DFT results

crystal	case	method	remark	result
monoclinic HfO₂	tin–vacancy defect pair (Sn_Hf–V_O), charge -2, on the O site with 3 Hf at 2.04 to 2.14 Å, atom: Hf with 6 O at 2.05 to 2.27 Å, 2.0 Å from the defect	r2SCAN ΔSCF	such values missed their lab check, which had only other elements; the frozen core may make Hf's shifts 10 to 20% too large	initial-state Hf 4f binding-energy shift with respect to the pristine crystal -0.20 eV
individual Pd atom on the (0001) surface of Mg	-	RPBE	the same calculation in r2SCAN+rVV10 missed its lab check on metal adatoms	Eb of the adatom relative to the free atom (negative = bound) -3.282 eV
H loss from Si₃H₈* to give SiH₃SiHSiH₃* and H* on the Si-terminated (112) facet of tetragonal-phase MoSi₂ already carrying 8.1 Cl adatoms per nm²	cell cross-section 1.24 nm^2	harmonic transition-state theory on r2SCAN+rVV10//rev-vdW-DF2	the same calculation in rev-vdW-DF2 missed its lab check on clean surfaces' barriers; the surface itself rearranges; the layer has a lower arrangement that the search missed; the layer rearranges into a higher form than its reference, and a lower one may exist; may include a further rebuilding of the surface	200 °C forward rate constant, log10(k/s⁻¹) -9.0; 300 °C forward rate constant, log10(k/s⁻¹) -5.4; 400 °C forward rate constant, log10(k/s⁻¹) -2.8
subsurface O interstitial in TiN(100)	weakest-bound of 4 O_ads per cell (5.6 nm⁻²) taken to its lowest-energy site with depth between 2.15 and 4.3 Å, the rest remaining O_ads	r2SCAN+rVV10 on rescaled rev-vdW-DF2 geometries	the same calculation in rev-vdW-DF2 missed its lab check on pure metals; metastable, as a structure with a displaced host atom lies over 1 eV lower; reference state: metastable, as a structure with a displaced host atom lies lower	energy relative to the O adatom 3.45 eV